Simulation summary

At the ωB97M-V/SMD//B3LYP-D4 with no outer waters level, the [Ru(C3H4N2)(H2O)5]2+ cation in aqueous media (octahedral, singlet, ligand bound by 1 ring N, protonated at ring N; ligand, in any protonation state: pyrazole) shows an intrinsic atomic orbital charge on Ru of 0.91 e, an intrinsic atomic orbital charge on the pyrazole ligand of 0.23 e, a mean intrinsic atomic orbital charge per water ligand of 0.17 e and an intrinsic atomic orbital charge on the most positive H of 0.437 e.